DFT results

Within rev-vdW-DF2, Ge$_3$AsP$_2$ (space group #12) is found to have a net magnetic moment μ of 0.00 μB per atom.
Within HSEsol, wurtzite BeO is found to have a net magnetic moment μ of 0.00 μB per atom.
Within r²SCAN, Ba4GeSiS8 (space group Pmc21) is found to have a net magnetic moment μ of 0.00 μB per atom.
BaMg$_8$Hg$_{15}$Cd$_8$S$_{32}$ (space group #82) was studied in HSEsol, where its net magnetic moment μ equals 0.00 μB per atom.
Hg$_7$In$_{32}$MoSe$_{24}$ (space group #1) was studied in r2SCAN+rVV10, where its net magnetic moment μ equals 0.00 μB per atom.
Ag18Bi5RuSe18 (space group P1) was studied in r2SCAN+rVV10, where its net magnetic moment μ equals 0.00 μB per atom.
Within r²SCAN, NdZnIn (space group #194) (remark: 4f moments left out) is found to have a net magnetic moment μ of 0.00 μB per atom.
Within r²SCAN, AgP$_2$ (space group #14) is found to have a net magnetic moment μ of 0.00 μB per atom.
TlPO$_4$ (space group #63) was studied in r2SCAN+rVV10, where its net magnetic moment μ equals 0.00 μB per atom.
Within r²SCAN, Ni$_3$Ga$_3$Al$_4$ (space group #229) is found to have a net magnetic moment μ of 0.00 μB per atom.
Within r²SCAN, VIr$_2$ (space group #141) is found to have a net magnetic moment μ of 0.14 μB per atom.
Within r2SCAN+U, MgV$_3$O$_9$ (space group #15) is found to have a net magnetic moment μ of 0.08 μB per atom.
ordered Hf$_{0.75}$Zr$_{0.25}$O$_2$ (space group #115) was studied in r²SCAN, where its net magnetic moment μ equals 0.00 μB per atom.
ordered Ta$_{0.5}$Nb$_{2.5}$C$_2$ (space group #12) was studied in r2SCAN+rVV10, where its net magnetic moment μ equals 0.00 μB per atom.
Within r²SCAN, SrBi2Ta2O9 (space group I4/mmm) is found to have a net magnetic moment μ of 0.00 μB per atom.
Within r²SCAN, Co7Si16Bi (space group Fm-3m) is found to have a net magnetic moment μ of 0.00 μB per atom.
Within r²SCAN, Tm3ZnN (space group Pnma) (remark: 4f moments left out) is found to have a net magnetic moment μ of 0.00 μB per atom.
Ni11Ge2Te4 (space group P4mm) was studied in r2SCAN+rVV10 (remark: the magnetic order is undecided), where its net magnetic moment μ equals 0.02 μB per atom.
Within r²SCAN, ordered CuAlSe$_{1.5}$S$_{0.5}$ (space group #5) is found to have a net magnetic moment μ of 0.00 μB per atom.
Within r2SCAN+rVV10, double perovskite Sr$_2$YbNbO$_6$ (remark: the magnetic order is undecided) is found to have a net magnetic moment μ of 0.10 μB per atom.
Within r²SCAN, ZnNiAl4O8 (space group R3m) is found to have a net magnetic moment μ of 0.00 μB per atom.
Lu$_2$Ge$_2$O$_7$ (space group #12) was studied in r²SCAN, where its net magnetic moment μ equals 0.00 μB per atom.
BaCa(CO3)2 (space group P321) was studied in HSE06, where its net magnetic moment μ equals 0.00 μB per atom.
Within r2SCAN+rVV10, Cu4Zn3Ga2 (space group P4/mmm) is found to have a net magnetic moment μ of 0.00 μB per atom.